When the (0 1 0) facet of SrMg4Ga in Cmcm (terminated by a half layer of Mg, with Mg beneath) is calculated with r²SCAN, the specific surface energy is 0.71 J/m^2.
We ran r2SCAN+rVV10 with HSE06 band edges on an indium-site vacancy in indium monotelluride in R3m (site 3a at 0 0 0.1, in the growth that favours it most) (remark: further charges may be stable) and found that its defect formation energy with E_F halfway between the VBM and CBM is 0.83 eV.
We ran r2SCAN with HSE06 band edges on europium substituting for aluminum in aluminum nitride in P4_2/mnm (in the growth that favours it most) and found that its energy of formation for net charge +1 with the electron chemical potential at the VBM is 1.72 eV, its energy of formation for net charge 0 with the electron chemical potential at the VBM is 2.49 eV, its energy of formation for net charge -1 with the electron chemical potential at the VBM is 6.00 eV and its energy of formation for net charge -2 with the electron chemical potential at the VBM is 12.06 eV.
We ran r²SCAN on the (311) surface of TmIr2 in Fd-3m (ending in Tm over 3 Ir) and found that its work function is 4.00 eV.
We ran r2SCAN+rVV10 on a random alloy of Al0.933V0.067Sb in F-43m and found that its formation energy per atom is -0.19 eV atom⁻¹.
We ran r²SCAN on Be on Ga's site next to N on O's site in beta-Ga2O3 in C2/m (remark: Be_Ga–N_O(+6) has rearranged away from the named sites; the host may rearrange around Be_Ga–N_O(+6); Be_Ga–N_O(+6) may not be converged) and found that its metastable (+5/+6) transition level above the valence band is -0.17 eV.
We ran HSE on a random alloy of InAlN (36.7% In) in P6_3mc and found that its calculated band-gap energy (incl. SOC) is 3.00 eV and its calculated bowing parameter b of the energy gap is 3.42 eV.
We ran r²SCAN on the (1 0 2) facet of BaLa2ZnS5 in I4/mcm (La-terminated, with S beneath, from the bulk band edges) and found that its EA is 3.23 eV.